Simulation summary

compound, space group, method, magnetic moment per atom [μB/atom]
FeO3, Im-3, r2SCAN, 0.0
MgRu5, P312, r2SCAN, 0.0